First-principles data

1. potassium tantalum aluminum oxide (K2TaAlO6) [#123], ordered, space group P4/mmm, 33% unlike pairs: PBEsol+SOC energy relative to the Fm-3m order 30.77 meV/atom
2. Ir-Zn-Al compound Ir2ZnAl [#123]: GAM energy relative to the Fm-3m order 14.32 meV/atom
3. strontium titanium ruthenium oxide (Sr2TiRuO6) [#123], ordered, space group P4/mmm, 33% unlike pairs: PET-OMat-S (machine-learned potential) energy relative to the Fm-3m order 23.73 meV/atom
4. strontium aluminum niobium oxide (Sr2AlNbO6) [#123], ordered, space group P4/mmm, 33% unlike pairs: revTPSS (remark: doubtful: it includes the strain energy of another functional's geometry) energy relative to the Fm-3m order 65.45 meV/atom
5. magnesium zirconium fluoride (MgZrF6) [#123], ordered, space group P4/mmm, 33% unlike pairs: r²SCAN+SOC (remark: doubtful: it includes the strain energy of another functional's geometry) energy relative to the Fm-3m order 289.2 meV/atom
6. Ba2ZrGeO6 [P4/mmm], P4/mmm order with 67% unlike pairs: HSE06 energy relative to the Fm-3m order 29.81 meV/atom
7. MgPd2Zn [P4/mmm], P4/mmm order with 33% unlike pairs: PBEsol energy relative to the Fm-3m order 4.888 meV/atom
8. rhodium silver germanide (Rh2AgGe) [#123], ordered, space group P4/mmm, 67% unlike pairs: HSE06 (remark: doubtful: it includes the strain energy of another functional's geometry) energy relative to the Fm-3m order 87.77 meV/atom
9. magnesium tin fluoride (MgSnF6) [#123], ordered, space group P4/mmm, 33% unlike pairs: PBEsol energy relative to the Fm-3m order 257.3 meV/atom